DFT results

## SnMgGe2N4 (space group #8)
PBEsol results
⟨d⟩ from the Mg site to its 3 NNs: 2.102 Å